Simulation summary

zircon-type hafnium(IV) silicate, La(Hf)–P(Si) pair, charge -1, spin 1/2, about C1 symmetry, nucleus: Si with 4 O at 1.62 to 1.63 Å, 3.29 Å from the atom with the most spin by r2SCAN on HSE06 geometries (remark: this charge is never the stable one) => Voronoi spin population of the atom 0.009 electrons
ordered Hf0.5Zr0.5O2 in No. 7, point defect Mn(Hf), polar orthorhombic phase, Hf and Zr in alternate (001) planes, charge 0, spin 3/2, about C1 symmetry, nucleus: Mn with 6 O at 1.85 to 2.06 Å, part of the defect and with the most spin by DD-PBE0 on HSE06 geometries => Voronoi spin population of the atom 3.028 electrons
alpha-quartz silicon(IV) oxide in No. 154, C(Si)–Zr(Si) pair, charge +1, spin 1/2, about C1 symmetry, nucleus: Si with 4 O at 1.61 to 1.62 Å, 3.91 Å from the atom with the most spin by HSE06 hybrid DFT => Voronoi spin population of the atom 0.000 electrons
orthorhombic disilicon dinitride oxide in No. 36, C(N)–P(Si) pair, charge -1, spin 1/2, about C1 symmetry, nucleus: C with 1 P at 1.71 Å and 2 Si at 1.77 Å, part of the defect, 1.71 Å from the atom with the most spin by r2SCAN on HSE06 geometries (remark: this charge is never the stable one) => Voronoi spin population of the atom 0.013 electrons